DFT results

[LAK] CuNiCl4 [Cmmm, No. 65], on the lattice of CuFeCl4: net magnetic moment μ = 0.33 Bohr magnetons per atom